Simulation summary

With HSE06+D3(BJ), we obtain for a 2D sheet of PSe$_{2}$Ti$_{2}$ (parallel bilayer, Se-on-Se stacking) a computed band gap of 0.00 eV.
With r2SCAN meta-GGA, we obtain for trigonal C$_{3}$Hf$_{2}$Y (No. 164) a computed band gap of 0.00 eV.